{"compound": "orthorhombic ordered Mg0.6Cd0.4O (010) surface", "space_group": "Immm", "system": "slab thickness = 6.7 Å", "method": "PBEsol", "specific surface energy [J m-2]": 0.77}
{"compound": "hexagonal CoCu (11-20) surface", "space_group": "P-6m2", "system": "slab thickness = 4.9 Å", "method": "SevenNet-0 (machine-learned potential)", "specific surface energy [J m-2]": 1.99}
{"compound": "monoclinic Nb2CN (010) surface", "space_group": "C2/m", "system": "slab thickness = 7.9 Å", "method": "PET-OMat-S (machine-learned potential)", "specific surface energy [J m-2]": 2.39}
{"compound": "LaZnSbO", "space_group": "P4/nmm", "system": "(100) surface, 6.3 Å film", "method": "PET-OMat-S+D3(BJ) (machine-learned potential)", "specific surface energy [J m-2]": 0.94}
{"compound": "SnGeO4", "space_group": "P21/c", "system": "(010) surface, 4.7 Å film", "method": "PBE", "specific surface energy [J m-2]": 0.86}
{"compound": "zinc blende AlSb (110) surface", "system": "slab thickness = 6.5 Å", "method": "PBE", "remark": "doubtful: it includes the strain energy of another functional's geometry", "specific surface energy [J m-2]": 0.57}
{"compound": "thortveitite-type In2Si2O7 (110) surface", "system": "slab thickness = 10.3 Å", "method": "LDA", "specific surface energy [J m-2]": 1.11}
{"compound": "rhombohedral Cu6Zn (11-20) surface", "space_group": "R-3m", "system": "slab thickness = 6.4 Å", "method": "WC", "remark": "doubtful: it includes the strain energy of another functional's geometry", "specific surface energy [J m-2]": 2.16}
{"compound": "Pt2AgZn", "space_group": "P4/mmm", "system": "(110) surface, 6.1 Å film", "method": "PBEsol", "remark": "doubtful: it includes the strain energy of another functional's geometry", "specific surface energy [J m-2]": 1.82}
{"compound": "wurtzite AlN (10-10) surface", "space_group": "P63mc", "system": "slab thickness = 16.2 Å", "method": "LDA", "specific surface energy [J m-2]": 2.49}
{"compound": "tetragonal Ti2CN (110) surface", "space_group": "P4/mmm", "system": "slab thickness = 8.5 Å", "method": "PBE", "remark": "doubtful: it includes the strain energy of another functional's geometry", "specific surface energy [J m-2]": 1.31}
{"compound": "orthorhombic NbWMo (001) surface", "space_group": "Cmcm", "system": "slab thickness = 9.1 Å", "method": "PBE", "specific surface energy [J m-2]": 2.76}
{"compound": "B20 MnSi", "space_group": "P213", "system": "(001) surface, 9.0 Å film", "method": "RPBE", "remark": "doubtful: it includes the strain energy of another functional's geometry", "specific surface energy [J m-2]": 1.87}
{"compound": "monoclinic InScO3 (100) surface", "space_group": "C2/m", "system": "slab thickness = 17.2 Å", "method": "MACE-MPA-0 (machine-learned potential)", "specific surface energy [J m-2]": 0.88}
{"compound": "rock-salt NbC", "space_group": "Fm-3m", "system": "(001) surface, 13.4 Å film", "method": "PBE", "specific surface energy [J m-2]": 1.35, "experimental value": "NbC (Fm-3m): mean surface energy 2.35 J/m²"}
{"compound": "HInO2", "space_group": "Pmn21", "system": "(100) surface, 5.0 Å film", "method": "SevenNet-l3i5 (machine-learned potential)", "specific surface energy [J m-2]": 1.23}
{"compound": "Li2LuIn", "space_group": "Fm-3m", "system": "(110) surface, 9.6 Å film", "method": "PBEsol", "remark": "doubtful: it includes the strain energy of another functional's geometry", "specific surface energy [J m-2]": 1.04}
{"compound": "orthorhombic perovskite LaGaO3 (001) surface", "system": "slab thickness = 5.5 Å", "method": "PBEsol", "specific surface energy [J m-2]": 1.16}
{"compound": "orthorhombic Cd2ZnS2Se (010) surface", "space_group": "Imm2", "system": "slab thickness = 12.1 Å", "method": "PET-MAD-S 1.6 (machine-learned potential)", "specific surface energy [J m-2]": 0.47}
{"compound": "trigonal Al3PAs2 (11-20) surface", "space_group": "P3m1", "system": "slab thickness = 5.9 Å", "method": "PET-OMAD-S (machine-learned potential)", "specific surface energy [J m-2]": 0.89}
{"compound": "MnP-type NiSi (001) surface", "system": "slab thickness = 14.1 Å", "method": "PET-OMat-S (machine-learned potential)", "specific surface energy [J m-2]": 1.81}
{"compound": "RuCoSi2", "space_group": "P21", "system": "(100) surface, 4.6 Å film", "method": "PET-OMat-S (machine-learned potential)", "specific surface energy [J m-2]": 2.41}
{"compound": "monoclinic CuAl4 (001) surface", "space_group": "C2/m", "system": "slab thickness = 17.8 Å", "method": "PBE+D3", "remark": "doubtful: it includes the strain energy of another functional's geometry", "specific surface energy [J m-2]": 1.31}
{"compound": "rhombohedral ordered In0.5Al0.5Sb (11-20) surface", "space_group": "R3m", "system": "slab thickness = 6.7 Å", "method": "LDA", "specific surface energy [J m-2]": 0.62}
{"compound": "rhombohedral ordered MgTe0.25Se0.75 (11-20) surface", "space_group": "R3m", "system": "slab thickness = 4.3 Å", "method": "PBE", "specific surface energy [J m-2]": 0.32}
{"compound": "layered LiMoO2 (11-20) surface", "space_group": "R-3m", "system": "slab thickness = 5.5 Å", "method": "LDA", "remark": "doubtful: it includes the strain energy of another functional's geometry", "specific surface energy [J m-2]": 1.91}
{"compound": "hexagonal Au2AgPd (11-20) surface", "space_group": "P-6m2", "system": "slab thickness = 5.8 Å", "method": "EAM (force field)", "specific surface energy [J m-2]": 1.26}
{"compound": "orthorhombic VSi2 (001) surface", "space_group": "Fddd", "system": "slab thickness = 6.2 Å", "method": "PBEsol", "remark": "doubtful: it includes the strain energy of another functional's geometry", "specific surface energy [J m-2]": 2.29}
{"compound": "trigonal Te", "space_group": "P3121", "system": "(0001) surface, 6.0 Å film", "method": "PBEsol+D3", "remark": "doubtful: it includes the strain energy of another functional's geometry", "specific surface energy [J m-2]": 0.48}
{"compound": "4H-Cu (0001) surface", "space_group": "P63/mmc", "system": "slab thickness = 10.4 Å", "method": "PBEsol+D3(BJ)", "remark": "doubtful: the k-mesh, or the interpolation on it, may be too coarse", "specific surface energy [J m-2]": 2.66, "experimental value": "Cu (Fm-3m): mean surface energy 1.7 J/m² (approximate, solid-vapour)"}
{"compound": "orthorhombic Ni2InSb (100) surface", "space_group": "Pmn21", "system": "slab thickness = 7.7 Å", "method": "PBE", "specific surface energy [J m-2]": 1.01}
{"compound": "orthorhombic AuSn2Sb2 (100) surface", "space_group": "Aea2", "system": "slab thickness = 6.6 Å", "method": "PBE", "remark": "doubtful: it includes the strain energy of another functional's geometry", "specific surface energy [J m-2]": 0.34}